Computed values

Crystal  Space group  Case  Theory  Remark  Result  lab value
YKTe2  R3m, #160  -  DFT (PBEsol)  -  formation energy from the elements -1.4 eV/atom  -
Zn2Si  Fm-3m, #225  +2% biaxial (001) strain at constant perpendicular cell length  DFT-LDA  without LO-TO splitting  ω_max(Γ) 236 cm^-1  -
YNbO4  P2/c  +1.2% uniaxial strain along [100]  CHGNet 0.3.0 (machine-learned potential)  -  lowest Γ-point phonon frequency excluding acoustic modes (imaginary reported as negative) 104.8 cm^-1  -
Al2BaTe4  Cccm, #66  -  PET-MAD-S 1.6+D3(BJ) (machine-learned potential)  -  Voigt–Reuss–Hill shear modulus 15.26 GPa; isotropic Young's modulus in the Voigt–Reuss–Hill (VRH) scheme 38.03 GPa; polycrystalline Poisson's ratio ν (Hill average) 0.246; longitudinal wave speed cL in a polycrystal 3.087 km s⁻¹; transverse wave speed cT in a polycrystalline solid 1.791 km s⁻¹; elastic Debye temperature θD 180.9 K  -
CaAgCuSi2  F222  -  DFT-LDA  -  density of electronic states g(E) within roughly 0.4 eV on either side of the Fermi level 0.312 states/eV per atom  -
HfZrO4  Pc  +1% biaxial strain in the (001) plane  DFT (PBEsol)  -  total (electronic + ionic) dielectric constant 25  Hf0.5Zr0.5O2 (alloy, Pca21): static permittivity = 33.66 (at 100 kHz, 12 nm ALD ferroelectric film between TiN electrodes, annealed at 500 °C, from butterfly-shaped voltage sweep, capacitance-voltage)
ordered AgInZrTe0.5Se2.5  Pm, #6  -  DFT (r2SCAN)  -  volume per atom 27 Å³ per atom  -
ordered Sc0.2In0.6Ga0.2N  R3m, #160  -  mTASK  -  calculated direct band gap 1.237 eV  -
In4HgAs4S  R3m, #160  -  MACE-MPA-0 (machine-learned potential)  -  lowest Γ-point phonon frequency excluding acoustic modes (imaginary reported as negative) 19.70 cm^-1  -
CaAgIn  I4/mmm  -  DFT (r2SCAN)  -  intrinsic resistivity at 300 K 16 micro-ohm cm  -
CuO  F-43m  -1.2% uniaxial strain along [110]  DFT (r2SCAN)  -  density of electronic states g(E) within roughly 0.2 eV on either side of the Fermi level 1.153 states/eV per atom; average electron speed at the Fermi level 2.860 10⁵ m/s; E(ε) − E(0) 0.224 meV per atom; axial stress under uniaxial loading (tensile positive) -0.582 GPa  -
AlGa5P4Sb2  Pmm2, #25  -1.5% equibiaxial strain in (001)  DFT (PBEsol)  -  lowest Γ-point phonon frequency excluding acoustic modes (imaginary reported as negative) 45.85 cm^-1  -
KH2N  P21/m, #11  -  DFT (PBEsol)  -  calculated Eg 2.2 eV  -
BeCd4SeTe4  R3m  -  hybrid DFT (HSE06)  -  calculated direct band gap 1.453 eV  -
In2AuCuS4  I-4, #82  -  HLE17  -  mh* (harmonic average over directions) 0.418 m₀  -
SnRh2Li  Fm-3m, #225  -  PBEsol+DMFT  -  long-time d-shell moment in the paramagnet (maximum over sites) 0.000 μ_B; highest instantaneous on-site magnetic moment of the d electrons 1.122 μ_B; quasiparticle mass enhancement 1/Z 1.133  -
HfPb2GeN4  Cm, #8  lattice fixed to that of Sn2HfGeN4  DFT (PBEsol)  -  lowest Γ-point phonon frequency excluding acoustic modes (imaginary reported as negative) 60.81 cm^-1  -
PbHgF6  R-3, #148  lattice fixed to that of HgSnF6  hybrid DFT (HSE06)  without LO-TO splitting  ω_max(Γ) 555 cm^-1  -
chalcopyrite CdSiP2  -  -  hybrid DFT (HSE06)  -  calculated Eg 2.0 eV  band gap = 2.2 eV (chalcopyrite, 298 K)
ZrW2S5Se  Cm  +2.25% biaxial strain in the (001) plane  r2SCAN+rVV10  -  volume per atom 21 Å³ per atom  -
BiMg2Li3O6  C2/m, #12  -  DFT (PBEsol)  without LO-TO splitting  ω_max(Γ) 567 cm^-1  -
ZrLaSbO6  P312, #149  -  DFT-LDA  -  effective mass of electrons 0.56 m₀  -
AuCuDy2  Fm-3m, #225  -  DFT (r2SCAN)  -  density of electronic states g(E) within roughly 0.2 eV on either side of the Fermi level 4.228 states/eV per atom; average electron speed at the Fermi level 0.869 10⁵ m/s; spin polarisation of the electronic states near the Fermi level -87.67 %; largest local magnetic moment (spin contribution) 4.648 μ_B  -
RbHS  P21/m, #11  -1.5% equibiaxial strain in (010)  r2SCAN+D3(BJ)-ATM  -  E(ε) − E(0) 0.850 meV per atom; direction-averaged in-plane stress σip (positive for tension) -0.369 GPa  -